We ran ωB97M-V//r2SCAN+rVV10 on octafluorocyclobutane adsorbed on bare GaAs(110) (coverage 0.74 per nm², intact) (remark: the same calculation in r2SCAN+rVV10 missed its lab check) and found that its adsorption energy, defined as E(adsorbate/surface) − E(surface) − E(free adsorbate) is -0.45 eV. We ran r2SCAN+rVV10//rev-vdW-DF2 on SiI3N(C(CH3)(NCH3))(CH3) adsorbed on the mixed Co/Si-terminated CoSi2(110) surface (remark: the same calculation in rev-vdW-DF2 missed its lab check; a lower, chelated state may have been missed; some starts fell apart, so it may be short-lived) and found that its energy of adsorption (negative = exothermic) is -1.24 eV and its formation energy with gas-phase CH4, NH3, SiH4, HI and H2 molecules as reference is 1.10 eV.